Calculated properties

W11OsAl8O48 [P1] by r2SCAN0 → heat of formation -2.46 eV atom⁻¹